diamond (Fd-3m) with 0.781% of the C atoms replaced by As (1.4×10²¹ cm⁻³), neutral dopants on a regular lattice, r2SCAN cell of the dopant-free crystal, SOC off by HSE06 on r2SCAN geometries (remark: not checked against measurements; the mass is rough, as the band is strongly mixed) → band velocity relative to the undoped band's (corrected for the array's band folding, at the Fermi surface) 0.97
C2/m β-Ga2O3 with 1.67% Nb substitution on the Ga sublattice (6.3×10²⁰ dopants/cm³), uncharged dopants in a regular array, each next to 6 oxygen atoms, r2SCAN lattice as before doping, mirror-only site symmetry, SOC ignored by LAK on r2SCAN geometries (remark: not checked against measurements; dopant states pin the Fermi level, so the carrier count is an estimate) → band velocity relative to the undoped band's (corrected for the array's band folding, conduction band, at the level that one electron per dopant would reach) 0.94, spectral weight kept by the unfolded band (conduction band, at the level that one electron per dopant would reach) 93 %, share of the band on Nb (conduction band, at the level that one electron per dopant would reach) 5.2 %, share of the band on the replaced atom before doping (conduction band, at the level that one electron per dopant would reach) 0.9 %
C2/m β-Ga2O3 with 1.67% Ce substitution on the Ga sublattice (6.3×10²⁰ dopants/cm³), r2SCAN cell dimensions of the dopant-free crystal, periodic neutral dopants on 6-coordinate sites with O ligands, spin-orbit effects excluded by DFT-r2SCAN (remark: not checked against measurements; dopant states pin the Fermi level, so the carrier count is an estimate) → band velocity relative to the undoped band's (corrected for the array's band folding, conduction band, at the level that 0.5 electrons per dopant would reach) 0.98, spectral weight kept by the unfolded band (conduction band, at the level that 0.5 electrons per dopant would reach) 95 %, share of the band on Ce (conduction band, at the level that 0.5 electrons per dopant would reach) 1.1 %, share of the band on the replaced atom before doping (conduction band, at the level that 0.5 electrons per dopant would reach) 0.9 %
niobium-doped GeO2 in the rutile (P42/mnm) structure (Nb on 2.08% of Ge sites, 7.5×10²⁰ Nb atoms per cm³), neutral dopants on a regular lattice, r2SCAN cell of the dopant-free crystal, SOC off by LAK on r2SCAN geometries (remark: not checked against measurements) → band velocity relative to the undoped band's (corrected for the array's band folding, conduction band, at the level that one electron per dopant would reach) 0.98, spectral weight kept by the unfolded band (conduction band, at the level that one electron per dopant would reach) 97 %, share of the band on Nb (conduction band, at the level that one electron per dopant would reach) 0.2 %, share of the band on the replaced atom before doping (conduction band, at the level that one electron per dopant would reach) 1.2 %